r2SCAN-D4//ωB97X-D3(BJ) predicts that the reactant complex of the gas-phase ligand exchange Mo((CH3)3CN)2(N(CH3)2)2 + Al(CH3)3 → Mo((CH3)3CN)2(N(CH3)2)(CH3) + Al(N(CH3)2)(CH3)2 (multiplicity = 1) (remark: not checked against measurements) has a 298 K enthalpy referenced to the isolated reactants of -105.6 kJ mol⁻¹.
PW6B95-D3(BJ)//ωB97X-D3(BJ) gives the product complex of the gas-phase ligand exchange SnCl2 + AlI3 → SnClI + AlClI2 (singlet) (remark: not checked against measurements) a 298 K enthalpy referenced to the isolated reactants of -157.1 kJ mol⁻¹.
ωB97M-V//ωB97X-D3(BJ) predicts that the reactant complex of the gas-phase ligand exchange Ru(acac)2(CO)2 + Al(CH3)3 → Ru(acac)(CH3)(CO)2 + Al(acac)(CH3)2 (singlet; acac: acetylacetonate) (remark: not checked against measurements) has a 298 K enthalpy referenced to the isolated reactants of -79.6 kJ mol⁻¹.
r2SCAN-D4//ωB97X-D3(BJ) predicts that an intermediate in the gas-phase exchange of ligands between RhCl(PF3)2 and Al(C2H5)3 to give Rh(C2H5)(PF3)2 and Al(C2H5)2Cl (singlet, with both the reactant and the product bonds) (remark: not checked against measurements) has a 298 K enthalpy referenced to the isolated reactants of -171.7 kJ mol⁻¹.
ωB97M-V//ωB97X-D3(BJ) gives the reactant complex of the gas-phase protolysis TaHCp2Cl2 + HCl → TaCp2Cl3 + H2 (singlet) (remark: not checked against measurements) a 298 K enthalpy referenced to the isolated reactants of -35.3 kJ mol⁻¹.
r2SCAN-D4//ωB97X-D3(BJ) predicts that an intermediate minimum on the potential energy surface for the gas-phase oxidative addition Mo(CO)5 + GeH4 → MoH(GeH3)(CO)5 (singlet, with both the reactant and the product bonds) (remark: not checked against measurements) has a 298 K enthalpy referenced to the isolated reactants of -73.2 kJ mol⁻¹.
PW6B95-D3(BJ)//ωB97X-D3(BJ) predicts that the initial complex formed between Ru(CO)4 and HF in the gas phase before the oxidative-addition step that yields RuHF(CO)4 (multiplicity = 1) (remark: not checked against measurements) has a 298 K enthalpy referenced to the isolated reactants of -22.1 kJ mol⁻¹.
PW6B95-D3(BJ)//ωB97X-D3(BJ) predicts that the precursor complex in the gas-phase ligand metathesis of WO(CH3)3F with Al(CH3)3 giving WO(CH3)4 and Al(CH3)2F (multiplicity = 1) (remark: not checked against measurements) has a 298 K enthalpy referenced to the isolated reactants of -83.1 kJ mol⁻¹.
PBE0-D3(BJ)//ωB97X-D3(BJ) gives an intermediate of the gas-phase ligand exchange PtH(MeCp)(CH3)2 + AlH3 → PtH2(MeCp)(CH3) + AlH2(CH3) (singlet, with both the old and the new bonds) (remark: not checked against measurements) a 298 K enthalpy referenced to the isolated reactants of -45.1 kJ mol⁻¹.
ωB97M-V//ωB97X-D3(BJ) predicts that the product complex of the gas-phase ligand exchange Ni(acac)2 + AlH(CH3)2 → NiH(acac) + Al(acac)(CH3)2 (triplet; acac: acetylacetonate) (remark: not checked against measurements; a ground state's spin is unsure) has a 298 K enthalpy referenced to the isolated reactants of -162.6 kJ mol⁻¹.
PBE0-D3(BJ)//ωB97X-D3(BJ) predicts that the pre-reaction complex of the gas-phase protolysis InCl3 + (CH3)2NNH2 → In(CH3N(CH3)NH)Cl2 + HCl (multiplicity = 1) (remark: not checked against measurements) has a 298 K enthalpy referenced to the isolated reactants of -139.0 kJ mol⁻¹.
r2SCAN-D4//ωB97X-D3(BJ) gives the reactant complex of the gas-phase ligand exchange Nb((CH3)3CN)(N(CH3)2)3 + BCl3 → Nb((CH3)3CN)(N(CH3)2)2Cl + BCl2N(CH3)2 (multiplicity = 1) (remark: not checked against measurements) a 298 K enthalpy referenced to the isolated reactants of -159.7 kJ mol⁻¹.